Formula, Symmetry, System, Method, Remark, Result
Ti2InN, P63/mmc, "Gd-on-In substitution (GdIn), 1/8 substitution", PBEsol, -, lattice constant a 3.063 angstrom; length of lattice vector c 14.02 angstrom; average nearest-neighbor distance at the 12-coordinate dopant site 3.050 angstrom; per-atom volume change ΔV/V_0 1.604 %
Co4Cu, -, "(110) film, around 12 Å thick, {210} surface in the parent cubic setting, substitutional Pt on the outermost Co sites", HSE06, -, magnetization M 1.4 μB per atom
Ca2ZrO4 (100), Pbam, 5.7 Å thin film, r2SCAN, -, E_vac − E_CBM 2.9 eV
ordered Zn0.6Hg0.4Se0.4Te0.6, Imm2, -, MACE-MPA-0 (machine-learned potential), -, volume 30 Å³/atom
BaCa3Pd, I4mm, "neutral missing Pd atom (VPd), 25-site supercell, all Δμ = 0 relative to the elemental phases", r2SCAN+D3(BJ)-ATM, -, formation energy 1.6 eV
AuTlS2, P4/mbm, "(100) surface, 14.8 Å film", HSE06, -, average distance from each atom to its closest neighbor 2.588 angstrom; distance between the top and bottom atomic planes of the slab 13.59 angstrom; minimum nearest-neighbour distance 2.348 angstrom
TaV3Pt8Ni4, I222, -, MACE-MPA-0 (machine-learned potential), -, enthalpy of formation -0.5 eV/atom
Cu2GeS3, Imm2, "Si-on-Ge substitution (SiGe), 1/5 substitution", LDA, -, electronic DOS in a window of about ±0.4 eV centered on the Fermi energy 0.128 states/eV per atom
ordered WS1.5Se0.5, P3m1, "Cl-on-Se substitution (ClSe), 1/4 substitution", r2SCAN+D3(BJ), -, lattice constant a 3.182 angstrom; length of lattice vector c 12.61 angstrom; average nearest-neighbor distance at the 3-coordinate dopant site 2.518 angstrom; per-atom volume change ΔV/V_0 -0.724 %
YC, C2/m, -, r2SCAN, -, volume 18 Å³/atom
MnNiCu2, I4/mmm, -, PBEsol, without LO-TO splitting, highest phonon wavenumber at q = 0 (without LO–TO splitting) 277 1/cm
Ra2LaOsO6 (110), Fm-3m, 9.1 Å thin film, r2SCAN, not the ground state, WF 3.1 eV
Ba3RhC3N3 (0001), P63/m, 5.7 Å thin film, PBEsol, -, ionization potential (IP) 2.0 eV
Ta2MoCo9, P-3m1, -, OFR2, doubtful: it includes the strain energy of another functional's geometry, enthalpy of formation -0.2 eV/atom
BeHgGeSe4, I-4, "Sb substituting for Ge, 1 in 5", PBEsol, -, ΔE_sub 1.2 eV
La3Fe2B2N3 (100), I4/mmm, 3.6 Å thin film, PBEsol, -, WF 2.5 eV